Calculated properties

LiAl(SO4)2 (C2/m) / r²SCAN / density: 2.90 g/cm^3 / cohesive energy: 4.82 eV atom⁻¹
ordered In0.5Al0.5Se (I4/mcm) / r2SCAN+rVV10 / density: 4.91 g/cm^3 / energy relative to competing phases: 50 meV per atom / cohesive energy: 3.73 eV atom⁻¹ / D(EF): 0.02 per eV per atom
NbSe2Br2 (C2/m) / r2SCAN+D4 / density: 5.20 g/cm^3 / energy relative to competing phases: -15 meV per atom
AlYN2 (P3m1) / r2SCAN+rVV10 / density: 4.60 g/cm^3 / energy relative to competing phases: 317 meV per atom / cohesive energy: 5.96 eV atom⁻¹
Y2ZrH8 (R-3m) / r²SCAN / density: 4.42 g/cm^3 / energy relative to competing phases: 29 meV per atom / cohesive energy: 3.63 eV atom⁻¹ / D(EF): 0.10 per eV per atom
AlTh3Si3H2 (P-62m) / r²SCAN / density: 7.35 g/cm^3 / cohesive energy: 5.06 eV atom⁻¹ / D(EF): 0.372 per eV per atom
LiNi2CrO4 (I4/mmm) / r2SCAN+U / density: 5.64 g/cm^3 / energy relative to competing phases: 34 meV per atom
ZrCu2K2S4 (C2/m) / r2SCAN+rVV10 / density: 3.85 g/cm^3 / energy relative to competing phases: -18 meV per atom / cohesive energy: 4.46 eV atom⁻¹
o-silicon diphosphide (Pnma) / r²SCAN / density: 2.32 g/cm^3 / cohesive energy: 3.97 eV atom⁻¹
tungsten digermanide (Pnma) / r²SCAN / density: 11.58 g/cm^3 / energy relative to competing phases: 71 meV per atom / cohesive energy: 5.17 eV atom⁻¹ / D(EF): 0.11 per eV per atom [measured: WGe2 (MoSi2 type, I4/mmm): density 12.1 g/cm³ (X-ray density, Ge-rich limit of homogeneity range, X-ray powder diffraction)]
NbP4 (C2/c) / r²SCAN / density: 4.13 g/cm^3 / cohesive energy: 4.42 eV atom⁻¹ / D(EF): 0.38 per eV per atom
RuY6I10 (P-1) / r2SCAN+rVV10 / density: 5.07 g/cm^3 / cohesive energy: 4.19 eV atom⁻¹
ZnYAsO (P4/nmm) / r2SCAN+rVV10 / density: 6.00 g/cm^3 / energy relative to competing phases: -41 meV per atom / cohesive energy: 5.05 eV atom⁻¹
RhCaH2 (P4/mmm) / r²SCAN / density: 5.26 g/cm^3 / energy relative to competing phases: 9 meV per atom / cohesive energy: 3.67 eV atom⁻¹ / D(EF): 0.21 per eV per atom
ThAsTe (P4/nmm) / r²SCAN / density: 8.68 g/cm^3 / energy relative to competing phases: 11 meV per atom / cohesive energy: 5.05 eV atom⁻¹ / D(EF): 0.22 per eV per atom
Bi2Ni2MgTh (P-4m2) / r2SCAN+rVV10 / density: 9.70 g/cm^3 / energy relative to competing phases: 108 meV per atom / cohesive energy: 4.24 eV atom⁻¹ / D(EF): 0.04 per eV per atom
Tl2OHCl (P21/m) / vdW-DF-cx / density: 7.35 g/cm^3
Cu2Ca5H14 (I4/mmm) / GGA-PBEsol / density: 2.83 g/cm^3 / D(EF): 0.09 per eV per atom
PbTaSe2 (P-6m2) / r²SCAN / density: 9.25 g/cm^3 / energy relative to competing phases: -19 meV per atom / cohesive energy: 4.72 eV atom⁻¹ / D(EF): 0.44 per eV per atom
AuCsS (Cmcm) / vdW-DF-cx / density: 6.22 g/cm^3 / energy relative to competing phases: -32 meV per atom
Chevrel phase Mo6InSe8 / r²SCAN / density: 6.74 g/cm^3 / cohesive energy: 4.34 eV atom⁻¹ / D(EF): 0.628 per eV per atom
CrB-type IrTh / r²SCAN / density: 15.02 g/cm^3 / energy relative to competing phases: -181 meV per atom / cohesive energy: 7.62 eV atom⁻¹ / D(EF): 0.59 per eV per atom
Cd2Hg (I4/mmm) / r2SCAN+rVV10 / density: 10.66 g/cm^3 / energy relative to competing phases: -3 meV per atom / cohesive energy: 1.15 eV atom⁻¹ / D(EF): 0.27 per eV per atom
niobium tetratelluride (P4/mcc) / r2SCAN+rVV10 / density: 6.81 g/cm^3 / energy relative to competing phases: 18 meV per atom / cohesive energy: 3.72 eV atom⁻¹ / D(EF): 0.29 per eV per atom
GaPt5As (P4/mmm) / r²SCAN / density: 16.88 g/cm^3 / energy relative to competing phases: 19 meV per atom / cohesive energy: 5.26 eV atom⁻¹ / D(EF): 0.16 per eV per atom
AuNiSr4 (Pmc21) / r²SCAN / density: 5.04 g/cm^3 / energy relative to competing phases: 126 meV per atom / cohesive energy: 2.73 eV atom⁻¹ / D(EF): 0.79 per eV per atom
lithium thioantimonate (Pmn21) / r2SCAN+rVV10 / density: 2.61 g/cm^3 / energy relative to competing phases: -22 meV per atom / cohesive energy: 3.48 eV atom⁻¹
sodium metasilicate (Cmc21) / r²SCAN / density: 2.65 g/cm^3 / energy relative to competing phases: -46 meV per atom / cohesive energy: 5.11 eV atom⁻¹ [measured: density 2.61 g/cm³ (orthorhombic, 293 K)]
ordered Hg0.25Zn0.75 (P63/mmc) / r²SCAN / density: 9.56 g/cm^3 / energy relative to competing phases: 88 meV per atom / cohesive energy: 1.13 eV atom⁻¹ / D(EF): 0.23 per eV per atom
NaZrReH6 (F-43m) / r²SCAN / density: 6.55 g/cm^3 / energy relative to competing phases: 26 meV per atom / cohesive energy: 3.50 eV atom⁻¹
ReBiCs2O6 (R3m) / r²SCAN / density: 7.28 g/cm^3 / energy relative to competing phases: 114 meV per atom / cohesive energy: 4.54 eV atom⁻¹
HgNi3CsSe2 (R-3m) / r²SCAN / density: 6.22 g/cm^3 / energy relative to competing phases: 65 meV per atom / cohesive energy: 3.32 eV atom⁻¹ / D(EF): 0.35 per eV per atom